Simulation summary

Formula, Case, Theory, Remark, Result
splitting of adsorbed CN into adsorbed carbon and nitrogen atoms on the (0001) surface of ruthenium already carrying 5.9 nitrogen atoms per square nanometer, 1.02 nm² cell, harmonic transition-state theory on optB88-vdW//rev-vdW-DF2, the same calculation in rev-vdW-DF2 missed its lab check on clean surfaces' barriers, "lg(k_fwd/s⁻¹) at 200 °C -11.9; lg(k_fwd/s⁻¹) at 300 °C -7.6; lg(k_fwd/s⁻¹) at 400 °C -4.6; log₁₀(k_−1/s⁻¹), reverse step, per site with θ = 1 for each reacting adsorbate, T = 300 °C -1.8"
CH3NH(ads) → CH3(ads) + NH(ads) on Al3Ti(110) with Al termination, -, harmonic transition-state theory on rev-vdW-DF2, this method missed its lab check on barriers, "lg(k_fwd/s⁻¹) at 200 °C -3.9; lg(k_fwd/s⁻¹) at 300 °C -0.8; lg(k_fwd/s⁻¹) at 400 °C 1.4; log₁₀(k_−1/s⁻¹), reverse step, per site with θ = 1 for each reacting adsorbate, T = 300 °C -6.4"
the reaction SiHF* → SiF* + H* on Mo(110), -, harmonic transition-state theory on r2SCAN+rVV10//rev-vdW-DF2, the same calculation in rev-vdW-DF2 missed its lab check on barriers, "lg(k_fwd/s⁻¹) at 200 °C 11.5; lg(k_fwd/s⁻¹) at 300 °C 11.8; lg(k_fwd/s⁻¹) at 400 °C 11.9; log₁₀(k_−1/s⁻¹), reverse step, per site with θ = 1 for each reacting adsorbate, T = 300 °C 7.9"
reaction Sc(MeCp)* + H* → Sc* + MeCpH* on Al/Sc-terminated Al3Sc(111), MeCpH: 1-methylcyclopentadiene, harmonic transition-state theory on rev-vdW-DF2, "this method missed its lab check on barriers; only an estimate, as no saddle converged", "log10 of the site-normalized forward rate constant in s⁻¹ at unit coverages, 200 °C -17.0; log10 of the site-normalized forward rate constant in s⁻¹ at unit coverages, 300 °C -12.0; log10 of the site-normalized forward rate constant in s⁻¹ at unit coverages, 400 °C -8.5; log₁₀(k_−1/s⁻¹), reverse step, per site with θ = 1 for each reacting adsorbate, T = 300 °C 7.7"
reaction Ir(MeCp)(chd)* → Ir(cyclo[CH2CHCHCHCHCH])(MeCp)* + H* on Ir(211), "chd: 1,3-cyclohexadiene", harmonic transition-state theory on rev-vdW-DF2, this method missed its lab check on barriers; DFT didn't follow the whole path, lg(k_fwd/s⁻¹) at 200 °C 2.5; lg(k_fwd/s⁻¹) at 300 °C 4.3; lg(k_fwd/s⁻¹) at 400 °C 5.5; reactive sticking coefficient at 300 °C (log10) 0.0
reaction HMe-amd* → Me-amd* + H* on Si-terminated IrSi(011) (axes b < a < c), "HMe-amd: N,N'-dimethylacetamidine, Me-amd: N,N'-dimethylacetamidinate", harmonic transition-state theory on rev-vdW-DF2, this method missed its lab check on barriers, "lg(k_fwd/s⁻¹) at 200 °C 7.0; lg(k_fwd/s⁻¹) at 300 °C 8.1; lg(k_fwd/s⁻¹) at 400 °C 8.9; log₁₀(k_−1/s⁻¹), reverse step, per site with θ = 1 for each reacting adsorbate, T = 300 °C 5.8; reactive sticking coefficient at 300 °C (log10) 0.0"
reaction Al(hfac)I* → AlI* + hfac* on Al-terminated θ-CuAl2(001), hfac: hexafluoroacetylacetonate, harmonic transition-state theory on RPBE//rev-vdW-DF2, the saddle has no imaginary mode on a rigid slab, lg(k_fwd/s⁻¹) at 200 °C 5.2; lg(k_fwd/s⁻¹) at 300 °C 6.7; lg(k_fwd/s⁻¹) at 400 °C 7.7
elementary step RhCl(PF3)2* → Rh(PF3)2* + Cl* on NH-covered Rh(111) with 5.7 preadsorbed NH per nm², 1.57 nm² cell, harmonic transition-state theory on r2SCAN+rVV10//rev-vdW-DF2, "the same calculation in rev-vdW-DF2 missed its lab check on clean surfaces' barriers; the slab's lower magnetic state isn't used; may be too fast, as any rise to the separated fragments isn't counted", "lg(k_fwd/s⁻¹) at 200 °C 8.4; lg(k_fwd/s⁻¹) at 300 °C 9.2; lg(k_fwd/s⁻¹) at 400 °C 9.7; log10(s_r) at 300 °C, with s_r the reactive sticking coefficient without blocking by the layer 0.0"
fragmentation of CH3C* into surface-bound CH3 and C on the silicon/titanium-terminated (131) plane of C54 TiSi2 (unit cell with a < b < c), -, harmonic transition-state theory on r2SCAN+rVV10//rev-vdW-DF2, the same calculation in rev-vdW-DF2 missed its lab check on barriers; the surface itself rearranges, "lg(k_fwd/s⁻¹) at 200 °C -1.1; lg(k_fwd/s⁻¹) at 300 °C 1.5; lg(k_fwd/s⁻¹) at 400 °C 3.4; log₁₀(k_−1/s⁻¹), reverse step, per site with θ = 1 for each reacting adsorbate, T = 300 °C 5.1"
CHOH(a) → COH(a) + H(a) on the W(110) facet, -, harmonic transition-state theory on r2SCAN+rVV10//rev-vdW-DF2, the same calculation in rev-vdW-DF2 missed its lab check on barriers, "lg(k_fwd/s⁻¹) at 200 °C 12.1; lg(k_fwd/s⁻¹) at 300 °C 12.2; lg(k_fwd/s⁻¹) at 400 °C 12.4; log₁₀(k_−1/s⁻¹), reverse step, per site with θ = 1 for each reacting adsorbate, T = 300 °C 2.5"
CH3NHCCH2(a) → CH2CNHCH2(a) + H(a) on the Co(0001) facet, -, harmonic transition-state theory on r2SCAN+rVV10//rev-vdW-DF2, the same calculation in rev-vdW-DF2 missed its lab check on barriers, "lg(k_fwd/s⁻¹) at 200 °C 3.1; lg(k_fwd/s⁻¹) at 300 °C 4.8; lg(k_fwd/s⁻¹) at 400 °C 6.0; log₁₀(k_−1/s⁻¹), reverse step, per site with θ = 1 for each reacting adsorbate, T = 300 °C 4.2"
reaction H2* → 2 H* on Mo/N-terminated β-Mo2N(001), -, harmonic transition-state theory on rev-vdW-DF2, this method missed its lab check on barriers, "lg(k_fwd/s⁻¹) at 200 °C 12.2; lg(k_fwd/s⁻¹) at 300 °C 12.4; lg(k_fwd/s⁻¹) at 400 °C 12.6; log₁₀(k_−1/s⁻¹), reverse step, per site with θ = 1 for each reacting adsorbate, T = 300 °C 7.8; reactive sticking coefficient at 300 °C (log10) 0.0"
HCN_ad → CN_ad + H_ad on Al-terminated γ-TiAl (110), -, harmonic transition-state theory on optB88-vdW//rev-vdW-DF2, the same calculation in rev-vdW-DF2 missed its lab check on barriers, "lg(k_fwd/s⁻¹) at 200 °C 3.7; lg(k_fwd/s⁻¹) at 300 °C 5.4; lg(k_fwd/s⁻¹) at 400 °C 6.6; log₁₀(k_−1/s⁻¹), reverse step, per site with θ = 1 for each reacting adsorbate, T = 300 °C 4.9; reactive sticking coefficient at 300 °C (log10) 0.0"
"formation of adsorbed CH3CHCH2 from Ni(CH2CHCH2)* and H*, leaving Ni*, on Al/Ni-terminated NiAl(110)", -, harmonic transition-state theory on optB88-vdW//rev-vdW-DF2, "the same calculation in rev-vdW-DF2 missed its lab check on barriers; the saddle is only one stage's, and another may be higher; DFT didn't follow the whole path", "log10 of the site-normalized forward rate constant in s⁻¹ at unit coverages, 200 °C -0.5; log10 of the site-normalized forward rate constant in s⁻¹ at unit coverages, 300 °C 1.7; log10 of the site-normalized forward rate constant in s⁻¹ at unit coverages, 400 °C 3.2; log₁₀(k_−1/s⁻¹), reverse step, per site with θ = 1 for each reacting adsorbate, T = 300 °C 8.7"
CH3C(CH2)OH(a) → CH2C(CH2)OH(a) + H(a) on the Cu(111) facet, -, harmonic transition-state theory on rev-vdW-DF2, this method missed its lab check on barriers, "lg(k_fwd/s⁻¹) at 200 °C 1.6; lg(k_fwd/s⁻¹) at 300 °C 3.5; lg(k_fwd/s⁻¹) at 400 °C 4.8; log₁₀(k_−1/s⁻¹), reverse step, per site with θ = 1 for each reacting adsorbate, T = 300 °C 7.2; reactive sticking coefficient at 300 °C (log10) -7.8"
SiHF* ⟶ SiF* + H* at the Si-terminated (011) facet of PtSi (lattice constants b < a < c), -, harmonic transition-state theory on RPBE//rev-vdW-DF2, "the barrier may be too low, as DFT didn't follow the whole path", "lg(k_fwd/s⁻¹) at 200 °C 7.4; lg(k_fwd/s⁻¹) at 300 °C 8.4; lg(k_fwd/s⁻¹) at 400 °C 9.2; log₁₀(k_−1/s⁻¹), reverse step, per site with θ = 1 for each reacting adsorbate, T = 300 °C 4.8"
SiH3Cl(ads) → SiH3(ads) + Cl(ads) on CoSi(100) with mixed Co/Si termination, -, harmonic transition-state theory on rev-vdW-DF2, this method missed its lab check on barriers; it probably has a faster way to split, "lg(k_fwd/s⁻¹) at 200 °C 8.7; lg(k_fwd/s⁻¹) at 300 °C 9.4; lg(k_fwd/s⁻¹) at 400 °C 9.9; log₁₀(k_−1/s⁻¹), reverse step, per site with θ = 1 for each reacting adsorbate, T = 300 °C 8.7; reactive sticking coefficient at 300 °C (log10) 0.0"
CH3CCHC(CH3)O(ads) → CH3CCH(ads) + CH3CO(ads) on CoSi2(111) with Si termination, -, harmonic transition-state theory on optB88-vdW//rev-vdW-DF2, the same calculation in rev-vdW-DF2 missed its lab check on barriers, "lg(k_fwd/s⁻¹) at 200 °C 6.0; lg(k_fwd/s⁻¹) at 300 °C 7.1; lg(k_fwd/s⁻¹) at 400 °C 7.9; log₁₀(k_−1/s⁻¹), reverse step, per site with θ = 1 for each reacting adsorbate, T = 300 °C 5.4"
breakdown of Co(CH2CHCH2)(CO) already adsorbed on Al/Co-terminated CoAl(110) into Co(CH2CHCH2)* and CO*, -, harmonic transition-state theory on rev-vdW-DF2, this method missed its lab check on barriers; the program warned about an electronic state, "lg(k_fwd/s⁻¹) at 200 °C 10.1; lg(k_fwd/s⁻¹) at 300 °C 10.7; lg(k_fwd/s⁻¹) at 400 °C 11.1; log₁₀(k_−1/s⁻¹), reverse step, per site with θ = 1 for each reacting adsorbate, T = 300 °C 6.7"
(CH3)3CNH2(ads) → (CH3)3CNH(ads) + H(ads) on TiN(100) with mixed N/Ti termination, -, harmonic transition-state theory on RPBE//rev-vdW-DF2, -, "lg(k_fwd/s⁻¹) at 200 °C 2.0; lg(k_fwd/s⁻¹) at 300 °C 3.8; lg(k_fwd/s⁻¹) at 400 °C 5.1; log₁₀(k_−1/s⁻¹), reverse step, per site with θ = 1 for each reacting adsorbate, T = 300 °C 7.6; reactive sticking coefficient at 300 °C (log10) -13.1"
reaction Si2H6* + Br* → SiH3SiH2* + HBr* on Si-terminated ZrSi2(021) (axes c < a < b), -, harmonic transition-state theory on r2SCAN+rVV10//rev-vdW-DF2, "the same calculation in rev-vdW-DF2 missed its lab check on barriers; a pose with a barely broken bond is lower; probably too high; only an estimate, as no saddle converged", "log10 of the site-normalized forward rate constant in s⁻¹ at unit coverages, 200 °C 3.2; log10 of the site-normalized forward rate constant in s⁻¹ at unit coverages, 300 °C 5.1; log10 of the site-normalized forward rate constant in s⁻¹ at unit coverages, 400 °C 6.4"
surface reaction Ta(NH2)Br3* → TaBr3* + NH2* on the N termination of ε-phase TaN(10-11), -, harmonic transition-state theory on RPBE//rev-vdW-DF2, an earlier saddle may be higher; further bonds break past the saddle, "lg(k_fwd/s⁻¹) at 200 °C 8.8; lg(k_fwd/s⁻¹) at 300 °C 9.6; lg(k_fwd/s⁻¹) at 400 °C 10.2; log₁₀(k_−1/s⁻¹), reverse step, per site with θ = 1 for each reacting adsorbate, T = 300 °C 5.2"
reaction SiH2I* → SiHI* + H* on Ru/Si-terminated CsCl-type RuSi(110), -, harmonic transition-state theory on optB88-vdW//rev-vdW-DF2, the same calculation in rev-vdW-DF2 missed its lab check on barriers, "lg(k_fwd/s⁻¹) at 200 °C 3.6; lg(k_fwd/s⁻¹) at 300 °C 5.1; lg(k_fwd/s⁻¹) at 400 °C 6.2; log₁₀(k_−1/s⁻¹), reverse step, per site with θ = 1 for each reacting adsorbate, T = 300 °C 7.4"